{"compound": "Ba3Au2Zn2As4", "space_group": "No. 164", "system": "Cd-on-Au substitution, site fraction 1/6", "method": "SOGGA", "remark": "doubtful: it includes the strain energy of another functional's geometry", "substitutional energy [eV]": 0.96}